Computed values

orthorhombic hafnium dioxide [Pca2_1, No. 29], complex formed by a Ta substitutional on Hf and a La substitutional on Hf (TaHf–LaHf), charge +1, spin 1/2, about C1 symmetry, nucleus: Ta with 7 O at 1.93 to 2.24 Å, part of the defect, 5.1 Å from the atom with the most spin / hybrid DFT (HSE06) (remark: transition-metal guests' couplings missed their lab check; a lower, rearranged state exists; the PAW potential made test molecules' isotropic parts too large; the electron may be partly the host's own; the isotropic part lacks core polarization; in a test radical the isotropic part was over 25% off the all-electron value) / ¹⁸¹Ta isotropic hyperfine constant a -1.06 MHz